DFT results

* the gas-phase addition WOF4 + H2O → W(OH)2F4: transition-state theory with Eckart tunneling on CCSD(T)//ωB97X-D3(BJ) (ωB97X-V for some structures) (remark: not checked against measurements; may be far slower at low pressure; its basis overbinds saddles with such heavy atoms, so the barrier is probably too low) decadic logarithm of the reaction rate constant in cm³ per molecule per second at 100 °C in the high-pressure limit -24.2, decadic logarithm of the reaction rate constant in cm³ per molecule per second at 200 °C in the high-pressure limit -22.0, decadic logarithm of the reaction rate constant in cm³ per molecule per second at 300 °C in the high-pressure limit -20.5, decadic logarithm of the reaction rate constant in cm³ per molecule per second at 400 °C in the high-pressure limit -19.3
* ligand redistribution MoO2Br2(g) + Zn(C2H5)2(g) → MoO2(C2H5)Br(g) + Zn(C2H5)Br(g): transition-state theory with Eckart tunneling on PW6B95-D3(BJ)//ωB97X-D3(BJ) (remark: not checked against measurements) decadic logarithm of the reaction rate constant in cm³ per molecule per second at 100 °C in the high-pressure limit -15.9, decadic logarithm of the reaction rate constant in cm³ per molecule per second at 200 °C in the high-pressure limit -15.9, decadic logarithm of the reaction rate constant in cm³ per molecule per second at 300 °C in the high-pressure limit -15.9, decadic logarithm of the reaction rate constant in cm³ per molecule per second at 400 °C in the high-pressure limit -15.9
* oxidative addition reaction Co(CO)2(NO) + SiH2Cl2 → CoH(SiHCl2)(CO)2(NO) in the gas phase: transition-state theory with Eckart tunneling on r2SCAN-D4//ωB97X-D3(BJ) (remark: the same calculation in ωB97M-V missed its lab check on rates; in ωB97M-V at 300 °C it's limited by the product's own Gibbs energy, so only an upper bound; spin-contaminated; part of the path wasn't followed, so the barrier may be higher; overstated, as the saddle lies below the reactants; may be far slower at low pressure; the bond is only partly broken in the product) decadic logarithm of the reaction rate constant in cm³ per molecule per second at 100 °C in the high-pressure limit -9.5, decadic logarithm of the reaction rate constant in cm³ per molecule per second at 200 °C in the high-pressure limit -9.5, decadic logarithm of the reaction rate constant in cm³ per molecule per second at 300 °C in the high-pressure limit -9.5, decadic logarithm of the reaction rate constant in cm³ per molecule per second at 400 °C in the high-pressure limit -9.9
* ligand redistribution SiHCl3(g) + SiH(CH3)3(g) → SiH2Cl2(g) + SiCl(CH3)3(g): transition-state theory with Eckart tunneling on ωB97M-V//ωB97X-D3(BJ) (remark: not checked against measurements) decadic logarithm of the reaction rate constant in cm³ per molecule per second at 100 °C in the high-pressure limit -36.6, decadic logarithm of the reaction rate constant in cm³ per molecule per second at 200 °C in the high-pressure limit -31.9, decadic logarithm of the reaction rate constant in cm³ per molecule per second at 300 °C in the high-pressure limit -28.9, decadic logarithm of the reaction rate constant in cm³ per molecule per second at 400 °C in the high-pressure limit -26.8
* gas-phase proton-transfer reaction RhCl(PF3)2 + N2H4 → Rh(NH2NH)(PF3)2 + HCl: transition-state theory with Eckart tunneling on PW6B95-D3(BJ)//ωB97X-D3(BJ) (remark: the same calculation in ωB97M-V missed its lab check on rates; overstated, as the saddle lies below the reactants; the pair may be trapped as a complex) decadic logarithm of the reaction rate constant in cm³ per molecule per second at 100 °C in the high-pressure limit -10.0, decadic logarithm of the reaction rate constant in cm³ per molecule per second at 200 °C in the high-pressure limit -10.7, decadic logarithm of the reaction rate constant in cm³ per molecule per second at 300 °C in the high-pressure limit -11.5, decadic logarithm of the reaction rate constant in cm³ per molecule per second at 400 °C in the high-pressure limit -12.1
* gas-phase reaction Si(OCH3)3(CH2CH2CH3) + SiH(OSiH3)3 → SiH(OCH3)2(CH2CH2CH3) + Si(OCH3)(OSiH3)3, second reactant: a molecular model of a hydride; surface modeled: silica: transition-state theory with Eckart tunneling on PBE0-D3(BJ)//ωB97X-D3(BJ) (remark: not checked against measurements) decadic logarithm of the reaction rate constant in cm³ per molecule per second at 100 °C in the high-pressure limit -27.8, decadic logarithm of the reaction rate constant in cm³ per molecule per second at 200 °C in the high-pressure limit -25.6, decadic logarithm of the reaction rate constant in cm³ per molecule per second at 300 °C in the high-pressure limit -24.1, decadic logarithm of the reaction rate constant in cm³ per molecule per second at 400 °C in the high-pressure limit -23.0
* the gas-phase reaction SiCl(CH3)3 + cyclo[NHSiH2NHSiH2] → Si(CH3)3(NHSiH2NHSiH2Cl), second reactant: a molecular model of a silazane ring of two Si; surface modeled: silicon nitride: transition-state theory with Eckart tunneling on r2SCAN-D4//ωB97X-D3(BJ) (remark: not checked against measurements; a structure keeps a stray imaginary mode) decadic logarithm of the reaction rate constant in cm³ per molecule per second at 100 °C in the high-pressure limit -28.5, decadic logarithm of the reaction rate constant in cm³ per molecule per second at 200 °C in the high-pressure limit -25.8, decadic logarithm of the reaction rate constant in cm³ per molecule per second at 300 °C in the high-pressure limit -24.0, decadic logarithm of the reaction rate constant in cm³ per molecule per second at 400 °C in the high-pressure limit -22.7
* gas-phase abstraction Ru(EtCp)(dmpd) + OH → Ru(cyclo[C(CH2CH2)CHCHCHCH])(dmpd) + H2O, dmpd: 2,4-dimethylpentadienyl: transition-state theory with Eckart tunneling on PBE0-D3(BJ)//ωB97X-D3(BJ) (remark: not checked against measurements; overstated, as the saddle lies below the reactants; the pair may be trapped as a complex) decadic logarithm of the reaction rate constant in cm³ per molecule per second at 100 °C in the high-pressure limit -9.9, decadic logarithm of the reaction rate constant in cm³ per molecule per second at 200 °C in the high-pressure limit -10.6, decadic logarithm of the reaction rate constant in cm³ per molecule per second at 300 °C in the high-pressure limit -11.1, decadic logarithm of the reaction rate constant in cm³ per molecule per second at 400 °C in the high-pressure limit -11.4
* addition reaction MoOF4 + BCl3 → Mo(BCl2O)ClF4 in the gas phase: transition-state theory with Eckart tunneling on PBE0-D3(BJ)//ωB97X-D3(BJ) (remark: not checked against measurements; may be far slower at low pressure) decadic logarithm of the reaction rate constant in cm³ per molecule per second at 100 °C in the high-pressure limit -23.7, decadic logarithm of the reaction rate constant in cm³ per molecule per second at 200 °C in the high-pressure limit -21.8, decadic logarithm of the reaction rate constant in cm³ per molecule per second at 300 °C in the high-pressure limit -20.5, decadic logarithm of the reaction rate constant in cm³ per molecule per second at 400 °C in the high-pressure limit -19.5
* gas-phase addition Ta((CH3)3CN)(N(CH3)2)3 + SiH4 → TaH(SiH3NC(CH3)3)(N(CH3)2)3: transition-state theory with Eckart tunneling on PW6B95-D3(BJ)//ωB97X-D3(BJ) (remark: not checked against measurements; may be far slower at low pressure) decadic logarithm of the reaction rate constant in cm³ per molecule per second at 100 °C in the high-pressure limit -20.1, decadic logarithm of the reaction rate constant in cm³ per molecule per second at 200 °C in the high-pressure limit -18.8, decadic logarithm of the reaction rate constant in cm³ per molecule per second at 300 °C in the high-pressure limit -18.0, decadic logarithm of the reaction rate constant in cm³ per molecule per second at 400 °C in the high-pressure limit -17.3
* ligand redistribution SiH2Cl2(g) + Zn(C2H5)2(g) → SiH2ClCH2CH3(g) + Zn(C2H5)Cl(g): transition-state theory with Eckart tunneling on PW6B95-D3(BJ)//ωB97X-D3(BJ) (remark: not checked against measurements) decadic logarithm of the reaction rate constant in cm³ per molecule per second at 100 °C in the high-pressure limit -25.3, decadic logarithm of the reaction rate constant in cm³ per molecule per second at 200 °C in the high-pressure limit -23.2, decadic logarithm of the reaction rate constant in cm³ per molecule per second at 300 °C in the high-pressure limit -21.8, decadic logarithm of the reaction rate constant in cm³ per molecule per second at 400 °C in the high-pressure limit -20.8
* abstraction SiHF3(g) + H(g) → SiF3(g) + H2(g): transition-state theory with Eckart tunneling on r2SCAN-D4//ωB97X-D3(BJ) decadic logarithm of the reaction rate constant in cm³ per molecule per second at 100 °C in the high-pressure limit -11.0, decadic logarithm of the reaction rate constant in cm³ per molecule per second at 200 °C in the high-pressure limit -10.8, decadic logarithm of the reaction rate constant in cm³ per molecule per second at 300 °C in the high-pressure limit -10.7, decadic logarithm of the reaction rate constant in cm³ per molecule per second at 400 °C in the high-pressure limit -10.6
* gas-phase proton-transfer reaction In(CH3)3 + HI → In(CH3)2I + CH4: transition-state theory with Eckart tunneling on r2SCAN-D4//ωB97X-D3(BJ) (remark: the same calculation in ωB97M-V missed its lab check on rates) decadic logarithm of the reaction rate constant in cm³ per molecule per second at 100 °C in the high-pressure limit -12.8, decadic logarithm of the reaction rate constant in cm³ per molecule per second at 200 °C in the high-pressure limit -13.0, decadic logarithm of the reaction rate constant in cm³ per molecule per second at 300 °C in the high-pressure limit -13.0, decadic logarithm of the reaction rate constant in cm³ per molecule per second at 400 °C in the high-pressure limit -13.1
* gas-phase proton-transfer reaction SiH3N(CH3)2 + HCOOH → SiH3OCHO + HN(CH3)2: transition-state theory with Eckart tunneling on r2SCAN-D4//ωB97X-D3(BJ) (remark: the same calculation in ωB97M-V missed its lab check on rates; overstated, as the saddle lies below the reactants) decadic logarithm of the reaction rate constant in cm³ per molecule per second at 100 °C in the high-pressure limit -10.1, decadic logarithm of the reaction rate constant in cm³ per molecule per second at 200 °C in the high-pressure limit -11.1, decadic logarithm of the reaction rate constant in cm³ per molecule per second at 300 °C in the high-pressure limit -11.7, decadic logarithm of the reaction rate constant in cm³ per molecule per second at 400 °C in the high-pressure limit -12.1
* ligand redistribution RhCl(PF3)2(g) + Zn(C2H5)2(g) → Rh(C2H5)(PF3)2(g) + Zn(C2H5)Cl(g): transition-state theory with Eckart tunneling on PBE0-D3(BJ)//ωB97X-D3(BJ) (remark: not checked against measurements; overstated, as the saddle lies below the reactants) decadic logarithm of the reaction rate constant in cm³ per molecule per second at 100 °C in the high-pressure limit -9.6, decadic logarithm of the reaction rate constant in cm³ per molecule per second at 200 °C in the high-pressure limit -10.0, decadic logarithm of the reaction rate constant in cm³ per molecule per second at 300 °C in the high-pressure limit -11.0, decadic logarithm of the reaction rate constant in cm³ per molecule per second at 400 °C in the high-pressure limit -11.8
* gas-phase abstraction Ir(EtCp)(cod) + OH → Ir(cyclo[C(CHCH3)CHCHCHCH])(cod) + H2O, cod: 1,5-cyclooctadiene: transition-state theory with Eckart tunneling on PBE0-D3(BJ)//ωB97X-D3(BJ) (remark: not checked against measurements; overstated, as the saddle lies below the reactants) decadic logarithm of the reaction rate constant in cm³ per molecule per second at 100 °C in the high-pressure limit -9.7, decadic logarithm of the reaction rate constant in cm³ per molecule per second at 200 °C in the high-pressure limit -10.3, decadic logarithm of the reaction rate constant in cm³ per molecule per second at 300 °C in the high-pressure limit -10.8, decadic logarithm of the reaction rate constant in cm³ per molecule per second at 400 °C in the high-pressure limit -11.1